Computed values

| compound | symmetry | system | method | remark | average outward displacement of the defect's nearest neighbors [Å] | maximum atomic displacement in the host lattice [Å] |
|---|---|---|---|---|---|---|
| Ni<sub>2</sub>Sn<sub>2</sub>Zn<sub>3</sub> | P6<sub>3</sub>/mmc, no. 194 | neutral V<sub>Ni</sub> defect (8-fold site), 42-site supercell | r2SCAN meta-GGA | - | -0.033 | 0.036 |
| As<sub>2</sub>CaLaPd<sub>2</sub> | P-3m1, no. 164 | neutral V<sub>Ca</sub> defect, 24-site supercell | r2SCAN meta-GGA | - | -0.018 | 0.065 |
| AgBa<sub>2</sub>CIr | P4/mmm, no. 123 | neutral Ir<sub>Ag</sub> defect, 30-site supercell | r2SCAN meta-GGA | - | -0.187 | 0.187 |
| La3Rh9P2 | P-3m1 | neutral Rh-on-P antisite, 28-atom cell | r2SCAN meta-GGA | - | 0.170 | 0.330 |
| CaIr<sub>2</sub>Sn<sub>2</sub> | P4/nmm, no. 129 | neutral Ir<sub>Sn</sub> defect (4-fold site), 30-site supercell | r2SCAN meta-GGA | - | -0.060 | 0.071 |
| ordered In<sub>0.625</sub>Ga<sub>0.375</sub>As<sub>0.5</sub>Sb<sub>0.5</sub> | P1, no. 1 | neutral V<sub>As</sub> defect (site 3 of 4), 32-site supercell | r2SCAN meta-GGA | - | -0.268 | 0.731 |
| BaAl4O7 | C2/c | neutral Al vacancy (site 2 of 2), 48-atom cell | HSE06 hybrid DFT | - | 0.190 | 0.458 |
| MnNi<sub>5</sub>Pt<sub>4</sub> | P4/m, no. 83 | neutral V<sub>Ni</sub> defect (next to 4 Ni and 8 Pt), 30-site supercell | DFT (PBEsol) | - | -0.017 | 0.035 |
| Ru<sub>5</sub>Si<sub>4</sub>W | P4/mmm, no. 123 | neutral Ru<sub>W</sub> defect, 40-site supercell | r2SCAN meta-GGA | - | -0.014 | 0.033 |
| Pd2AgSe4 | Fd-3m | neutral Se vacancy, 56-atom cell | r2SCAN meta-GGA | - | -0.543 | 2.024 |
| Cd<sub>3</sub>S<sub>5</sub>SeZn<sub>3</sub> | P1, no. 1 | neutral Zn<sub>Cd</sub> defect (next to 4 S), 24-site supercell | r2SCAN meta-GGA | - | -0.147 | 0.171 |
| Ga4Al3N3P4 | Cm | neutral N vacancy (next to 1 Al and 3 Ga), 42-atom cell | r2SCAN meta-GGA | - | 0.107 | 0.609 |
| FNaNiO<sub>4</sub>S | C2/c, no. 15 | neutral V<sub>F</sub> defect, 32-site supercell | r2SCAN meta-GGA | not the ground state | -0.113 | 0.140 |
| CoPtNiSi3 | R3m | neutral Si vacancy (next to 1 Co, 3 Ni, 3 Pt and 3 Si), 24-atom cell | r2SCAN meta-GGA | - | 0.002 | 0.086 |
| HfZrSbAs | P63mc | neutral Sb-on-As antisite, 32-atom cell | r2SCAN meta-GGA | - | 0.142 | 0.155 |
| Ca<sub>3</sub>MnN<sub>3</sub> | Cmcm, no. 63 | neutral V<sub>N</sub> defect (6-fold site), 56-site supercell | r2SCAN meta-GGA | - | 0.178 | 0.178 |
| GaAlTeSe | P3m1 | neutral Al vacancy (site 3 of 4), 48-atom cell | r2SCAN+D3(BJ) | - | -0.671 | 1.236 |
| Ag<sub>2</sub>Cs<sub>2</sub>S<sub>3</sub>SeZr | P1, no. 1 | neutral V<sub>Ag</sub> defect (site 1 of 2), 36-site supercell | r2SCAN meta-GGA | - | 0.112 | 0.164 |
| MgLa2Sn9 | P4/mmm | neutral Sn vacancy (site 1 of 4), 24-atom cell | r2SCAN meta-GGA | - | -0.102 | 0.185 |
| Ga5AlN6 | Pmm2 | neutral Al vacancy, 48-atom cell | HSE06 hybrid DFT | - | 0.235 | 0.242 |
| As<sub>4</sub>In<sub>6</sub>NP | C2, no. 5 | neutral V<sub>As</sub> defect (site 2 of 4), 36-site supercell | r2SCAN meta-GGA | - | -0.308 | 0.526 |
| copper(II) aluminate spinel | - | neutral Cu<sub>Al</sub> defect, 28-site supercell | r2SCAN meta-GGA | - | 0.086 | 0.094 |
| CMo<sub>5</sub>N<sub>7</sub>Nb<sub>3</sub> | Pm, no. 6 | neutral V<sub>Nb</sub> defect (site 1 of 3), 32-site supercell | r2SCAN meta-GGA | - | 0.010 | 0.132 |
| NaHCN<sub>2</sub> | Pbcm, no. 57 | neutral V<sub>N</sub> defect (3-fold site), 40-site supercell | HSE06 hybrid DFT | - | -0.212 | 1.098 |
| AlPtY<sub>2</sub> | P4/mmm, no. 123 | neutral Y<sub>Al</sub> defect, 32-site supercell | r2SCAN meta-GGA | - | 0.015 | 0.165 |
| Sb<sub>2</sub>TaZr<sub>5</sub> | C2/c, no. 15 | neutral Sb<sub>Ta</sub> defect, 32-site supercell | r2SCAN meta-GGA | - | 0.052 | 0.064 |
| Ba<sub>3</sub>Bi<sub>2</sub>Na<sub>3</sub>P | P31m, no. 157 | neutral V<sub>Bi</sub> defect, 27-site supercell | r2SCAN meta-GGA | - | 0.030 | 0.045 |
| AuRh<sub>2</sub>Y<sub>5</sub> | Fmmm, no. 69 | neutral Au<sub>Y</sub> defect (4-fold site), 32-site supercell | r2SCAN meta-GGA | - | 0.060 | 0.235 |
| Ge<sub>3</sub>InIr<sub>4</sub>Sr<sub>2</sub> | P-4m2, no. 115 | neutral V<sub>Ir</sub> defect (site 2 of 3), 30-site supercell | r2SCAN meta-GGA | - | -0.099 | 0.127 |
| HfSi<sub>2</sub>Ta<sub>3</sub> | Fmm2, no. 42 | neutral V<sub>Ta</sub> defect (next to 3 Hf, 4 Si and 8 Ta), 36-site supercell | r2SCAN meta-GGA | - | -0.012 | 0.267 |
| AgRb<sub>5</sub>Sb<sub>2</sub> | R-3m, no. 166 | neutral V<sub>Rb</sub> defect (next to 8 Rb and 6 Sb), 32-site supercell | r2SCAN meta-GGA | - | -0.083 | 0.322 |
| Ba3Ru4Ga4 | I-42m | neutral Ru vacancy, 33-atom cell | r2SCAN meta-GGA | - | 0.139 | 0.303 |